DFT results

crystal, system, method, remark, result
an O vacancy in amorphous InGaZnO4, mean over O sites bonded to 2 Ga + 2 Zn, r²SCAN, a learned potential made the glass; not checked against measurements, energy relative to the average O site (charge +2) -0.02 eV
V_O in a-In-Ga-Zn-O (In:Ga:Zn = 3:1:2), "O-site average, CN(O–In) = 3", r²SCAN, a learned potential made the glass; not checked against measurements, energy relative to the average O site (charge +2) -0.10 eV
interstitial hydrogen in amorphous indium gallium zinc oxide (In:Ga:Zn = 5:1:6), mean over O sites whose first shell is 1 Ga + 3 Zn, r²SCAN, a learned potential made the glass; not checked against measurements, energy relative to the average O site (charge +1) 0.25 eV
interstitial hydrogen in amorphous indium gallium oxide (In:Ga = 1:5), mean over O sites whose first shell is 2 In + 2 Ga, r²SCAN, a learned potential made the glass; not checked against measurements, energy relative to the average O site (charge +1) 0.18 eV
V_O in a-In-Ga-Zn-O (In:Ga:Zn = 2:3:1), "average of (1 In, 1 Ga, 2 Zn)-coordinated O sites", r²SCAN, a learned potential made the glass; not checked against measurements, energy relative to the average O site (charge +2) 0.02 eV
interstitial hydrogen in amorphous gallium zinc oxide (Ga:Zn = 1:1), mean over O sites whose first shell is 1 Ga + 2 Zn, r²SCAN, a learned potential made the glass; not checked against measurements, energy relative to the average O site (charge +1) -0.26 eV